gaseous SiHBr2I (name: dibromoiodosilane) was studied in r2SCAN-D4//ωB97X-D3(BJ), where its adiabatic IP equals 9.51 eV.
Within B2GP-PLYP-D3(BJ)//ωB97X-D3(BJ), gaseous VO(OMe)3 (name: trimethoxooxovanadium) (remark: not checked against measurements) is found to have an adiabatic IP of 9.43 eV, a VEA of -0.43 eV, an adiabatic EA of 0.81 eV and a vertical detachment energy of the anion of 1.65 eV.
Within r2SCAN-D4//ωB97X-D3(BJ), gaseous CClI (name: chloroiodomethylene) is found to have an adiabatic IP of 8.36 eV.
Within r2SCAN-D4//ωB97X-D3(BJ), gaseous Si2HCl5 (name: pentachlorodisilane) is found to have an adiabatic IP of 9.40 eV.
gaseous GeH2 (name: germylene) was studied in ωB97M-V//ωB97X-D3(BJ) (remark: not checked against measurements), where its adiabatic ionization energy (cation is a weakly bound complex of fragments) equals 8.74 eV, its VEA equals 0.97 eV, its adiabatic EA equals 1.01 eV and its vertical detachment energy of the anion equals 1.00 eV.
Within PBE0-D3(BJ)//ωB97X-D3(BJ), gaseous AsH2(NEt2) (name: (diethylamino)arsine) (remark: not checked against measurements; the ion is at best metastable) is found to have an adiabatic IP of 7.37 eV, an adiabatic EA of -0.50 eV and a vertical detachment energy of the anion of 0.98 eV.
gaseous NBr3 (name: nitrogen tribromide) was studied in r2SCAN-D4//ωB97X-D3(BJ) (remark: not checked against measurements), where its adiabatic IP equals 8.93 eV, its VEA equals 1.93 eV, its adiabatic EA equals 2.82 eV and its vertical detachment energy of the anion equals 3.40 eV.
gaseous Pt(O2CH) (name: (formato)platinum) was studied in ωB97M-V//ωB97X-D3(BJ) (remark: not checked against measurements), where its adiabatic IP equals 8.56 eV, its VEA equals 1.47 eV and its EA (adiabatic, to the rearranged anion) equals 2.08 eV.
gaseous Ir(CO)(PMe3) (name: carbonyl(trimethylphosphine)iridium) was studied in B2GP-PLYP-D3(BJ)//ωB97X-D3(BJ) (remark: not checked against measurements; includes a large, rough spin-orbit shift), where its adiabatic IP equals 6.67 eV, its VEA equals 0.75 eV and its adiabatic EA equals 1.22 eV.
gaseous BMeEt (name: ethyl(methyl)boron) was studied in ωB97M-V//ωB97X-D3(BJ), where its adiabatic IP equals 5.81 eV.
gaseous Ni(CO)2(SMe2) (name: dicarbonyl(dimethyl sulfide)nickel) was studied in B2GP-PLYP-D3(BJ)//ωB97X-D3(BJ) (remark: not checked against measurements; the double hybrid and the other functionals disagree), where its adiabatic IP equals 8.49 eV.
Within r2SCAN-D4//ωB97X-D3(BJ), gaseous OsI (name: osmium monoiodide) (remark: not checked against measurements; includes a large, rough spin-orbit shift; an electronic state is unsure) is found to have an adiabatic IP of 8.19 eV and an adiabatic EA of 1.89 eV.
gaseous InCl2(OEt) (name: dichloro(ethoxo)indium) was studied in r2SCAN-D4//ωB97X-D3(BJ) (remark: not checked against measurements; the ion is at best metastable), where its adiabatic IP equals 9.15 eV.
gaseous PMe(NCO) (name: (isocyanato)(methyl)phosphorus) was studied in ωB97M-V//ωB97X-D3(BJ) (remark: not checked against measurements), where its adiabatic IP equals 7.72 eV.
gaseous (CH3)2NCH2C(CH3)2 was studied in ωB97M-V//ωB97X-D3(BJ) (remark: not checked against measurements), where its adiabatic ionisation energy to the rearranged cation equals 5.41 eV.
gaseous [MgBr2]2 (name: magnesium dibromide dimer) was studied in B2GP-PLYP-D3(BJ)//ωB97X-D3(BJ) (remark: not checked against measurements), where its adiabatic IP equals 9.63 eV, its VEA equals 0.68 eV, its EA (adiabatic, to the rearranged anion) equals 1.82 eV and its anion VDE (rearranged anion structure) equals 2.74 eV.
Within CCSD(T)//ωB97X-D3(BJ), gaseous PH3 (name: phosphine) (remark: not checked against measurements) is found to have an adiabatic IP of 9.81 eV.
gaseous BH2(NHtBu) (name: (tert-butylamino)borane) was studied in r2SCAN-D4//ωB97X-D3(BJ) (remark: not checked against measurements), where its adiabatic IP equals 9.01 eV.
gaseous AsH(NHMe) (name: hydrido(methylamido)arsenic) was studied in ωB97M-V//ωB97X-D3(BJ) (remark: not checked against measurements), where its adiabatic IP equals 7.01 eV.
Within ωB97M-V//ωB97X-D3(BJ), gaseous MnCpF (name: (cyclopentadienyl)fluoromanganese) (remark: not checked against measurements) is found to have an adiabatic IP of 8.21 eV and a VEA of 0.29 eV.
gaseous ZnEtCl (name: chloro(ethyl)zinc) was studied in CCSD(T)//ωB97X-D3(BJ) (remark: not checked against measurements), where its adiabatic IP equals 9.61 eV, its adiabatic EA equals 0.16 eV and its vertical detachment energy of the anion equals 1.22 eV.
gaseous CuCl(PF3) (name: chloro(trifluorophosphine)copper) was studied in B2GP-PLYP-D3(BJ)//ωB97X-D3(BJ) (remark: not checked against measurements; the double hybrid and the other functionals disagree; an electronic state is unsure), where its adiabatic IP equals 11.04 eV.
gaseous MoCpCl(CO) (name: carbonylchloro(cyclopentadienyl)molybdenum) was studied in PBE0-D3(BJ)//ωB97X-D3(BJ) (remark: not checked against measurements; a ground state's spin is unsure), where its adiabatic IP equals 6.94 eV.
Within ωB97M-V//ωB97X-D3(BJ), gaseous [GaBr3]2 (name: gallium tribromide dimer) (remark: not checked against measurements) is found to have an adiabatic IP of 9.56 eV, a VEA of 0.92 eV, an EA (adiabatic, to the rearranged anion) of 2.42 eV and an anion VDE (rearranged anion structure) of 4.76 eV.
Within CCSD(T)//ωB97X-D3(BJ), gaseous GaH2(NHMe) (name: dihydrido(methylamido)gallium) (remark: not checked against measurements) is found to have an adiabatic IP of 8.51 eV.
Within PBE0-D3(BJ)//ωB97X-D3(BJ), gaseous Mn(CO)5 (name: pentacarbonylmanganese) is found to have an adiabatic IP of 7.58 eV.
Within CCSD(T)//ωB97X-D3(BJ), gaseous PH2Me (name: methylphosphine) (remark: not checked against measurements) is found to have an adiabatic IP of 8.97 eV.
gaseous PtMe (name: methylplatinum) was studied in ωB97M-V//ωB97X-D3(BJ) (remark: not checked against measurements; spin-contaminated; lacks the spin-orbit correction), where its adiabatic IP equals 8.70 eV.
Within B2GP-PLYP-D3(BJ)//ωB97X-D3(BJ), gaseous GaH2Br (name: bromodihydridogallium) (remark: not checked against measurements) is found to have an adiabatic IP of 10.11 eV, a VEA of 0.21 eV, an adiabatic EA of 0.76 eV and a vertical detachment energy of the anion of 1.73 eV.
Within ωB97M-V//ωB97X-D3(BJ), gaseous InBr2(C2H4) (name: dibromo(ethylene)indium) (remark: not checked against measurements) is found to have an adiabatic IP of 7.03 eV.
gaseous Ru(CO)(NH3) (name: ammine(carbonyl)ruthenium) was studied in B2GP-PLYP-D3(BJ)//ωB97X-D3(BJ) (remark: not checked against measurements; a ground state's spin is unsure), where its adiabatic IP equals 6.76 eV.
Within CCSD(T)//ωB97X-D3(BJ), gaseous NCl2Br (name: bromodichloroamine) (remark: not checked against measurements) is found to have an adiabatic IP of 9.49 eV, a VEA of 1.22 eV, an AEA (highly stretched anion) of 2.44 eV and an anion vertical detachment energy (anion greatly stretched) of 3.34 eV.